DFT results

Ti2PoO6 (P-1) was studied in HSE06, where its E_form equals -2.46 eV per atom. Cu2N4H12SO4 (I-4) was studied in r2SCAN+U, where its volume equals 9.7 Å^3/atom. a Ca2H2Te(103) slab (I4/mmm) was studied in r2SCAN, where its surface energy per unit area equals 0.48 J m-2. CuTe2 (Pa-3) was studied in LDA, where its modulus of elasticity in shear equals 28 GPa and its Young's modulus (Y) equals 75 GPa.